DFT results

We ran PBEsol on atomic N_ads on the (111) face of Cu (space group Fm-3m, #225) (unreconstructed (557) slab with close-packed, square-faceted steps and 12.4 Å terraces, 1 N per 7.6 Å of step length, occupying a 3-fold fcc hollow at the step with 1 step-edge and 2 terrace Cu neighbors) (remark: not checked against measurements; on a coarse k-mesh; may be a saddle) and found that its relative energy (lowest-energy step site set to zero) is 0.52 eV.